## zinc-blende GaAs (F-43m, #216), point defect Rh_{i}, most stable geometry for each charge state
r2SCAN meta-GGA results
P_min (q = 0), lowest principal value of the elastic dipole tensor P_ij (P > 0 for expansion): 1.8 eV
middle principal value of the elastic dipole tensor P_ij at q = 0 (positive = expands the crystal): 4.2 eV
maximum eigenvalue of the elastic dipole tensor P_ij for q = 0 (positive = expansive): 8.0 eV

## beta-Ga2O3, Fe_{Ga}-Li_{i}, most stable geometry for each charge state
DD-r²SCAN results
remark: the pair may not be bound; the supercell may bias an open shell's anisotropy; not checked against measurements
lowest principal value of the elastic dipole tensor for q = +2, E_F = E_VBM (positive = expansive): 1.2 eV
elastic dipole P_mid (intermediate eigenvalue, positive for outward expansion of the crystal), charge +2, E_F = VBM: 7.2 eV
maximum principal elastic dipole, charge +2, E_F − E_VBM = 0 (positive for expansion): 10.1 eV

## HfO2 (Pca21, #29), Ta_{Hf}-Y_{Hf}, most stable geometry for each charge state
HSE06 hybrid DFT results
remark: the supercell may bias an open shell's anisotropy; not checked against measurements
lowest principal value of the elastic dipole tensor for q = +1, E_F = E_VBM (positive = expansive): 2.2 eV
elastic dipole P_mid (intermediate eigenvalue, positive for outward expansion of the crystal), charge +1, E_F = VBM: 4.1 eV
maximum principal elastic dipole, charge +1, E_F − E_VBM = 0 (positive for expansion): 11.4 eV

## monoclinic ZrO2, Ta_{Zr}-H_{i}, most stable geometry for each charge state
HSE06 hybrid DFT results
remark: the pair may not be bound; not checked against measurements
lowest principal value of the elastic dipole tensor for q = +2, E_F = E_VBM (positive = expansive): -9.2 eV
elastic dipole P_mid (intermediate eigenvalue, positive for outward expansion of the crystal), charge +2, E_F = VBM: -0.1 eV
maximum principal elastic dipole, charge +2, E_F − E_VBM = 0 (positive for expansion): 1.3 eV